{"formula": "Sr4PS2", "sg": "Cmcm", "xc": "r²SCAN+rVV10", "energy above hull (E_hull) [meV/atom]": 80, "cohesive energy (E_coh) [eV atom⁻¹]": 4.30}